Simulation summary

r²SCAN molecular dynamics gives a recoiling Mg atom in MgO [Fm-3m] (bonded to 6 O, 184-atom cell at 0 K, kicked along [-1 0.09 0.76], 37° from pointing at a bonded neighbour, on a line that passes 0.5 Å from the Mg atom 2.9 Å ahead) (remark: this method missed its lab check in oxides; the damage is inferred, as a replacement chain ran right across the periodic cell; from the kinematics of one head-on collision with a free atom) a kinematic threshold energy E_th of incident H ions for any lasting lattice damage of 463 eV, a kinematic threshold energy E_th of incident He ions for any lasting lattice damage of 146 eV, a kinematic threshold energy E_th of incident B ions for any lasting lattice damage of 83.1 eV, a kinematic threshold energy E_th of incident F ions for any lasting lattice damage of 71.9 eV, a kinematic threshold energy E_th of incident Ar ions for any lasting lattice damage of 75.3 eV and a kinematic threshold energy E_th of incident As ions for any lasting lattice damage of 95.7 eV.